Computed values

L12 TiPt3 in Pm-3m, no. 221, tin atom occupying a platinum lattice site, sublattice concentration 1/24
functional: r²SCAN
density of states within about 0.4 eV of the Fermi level: 0.890 states/eV per atom

cubic Nb6PtAl in Pm-3, no. 200
functional: BEEF-vdW
density of states within about 0.4 eV of the Fermi level: 1.202 states/eV per atom

hexagonal Yb2Ni12As7 in P-6, no. 174, cobalt atom occupying a nickel lattice site (9-fold site), Co doping level: 8.33%
functional: HSEsol
density of states within about 0.4 eV of the Fermi level: 0.402 states/eV per atom

Mg2Au3Bi in P4/mmm
functional: MS1
density of states within about 0.4 eV of the Fermi level: 0.363 states/eV per atom

monoclinic Ag2P2O7 in C2/m, no. 12, neutral oxygen vacancy defect (site 2 of 3), 33-atom simulation cell
functional: GGA-PBEsol
density of states within about 0.4 eV of the Fermi level: 0.307 states/eV per atom

Y2CuGa in P4/mmm, Sn substituting for Ga, 1 in 8
functional: r²SCAN
density of states within about 0.4 eV of the Fermi level: 0.604 states/eV per atom

orthorhombic LaCu10In in Pmmm, no. 47, neutral copper vacancy defect (site 1 of 5), 24-atom simulation cell
functional: GGA-PBEsol
density of states within about 0.4 eV of the Fermi level: 0.417 states/eV per atom

orthorhombic FeAl3Si2 in Pbcn, no. 60, gallium atom occupying an aluminum lattice site (10-fold site), sublattice concentration 1/12
functional: r²SCAN
density of states within about 0.4 eV of the Fermi level: 0.248 states/eV per atom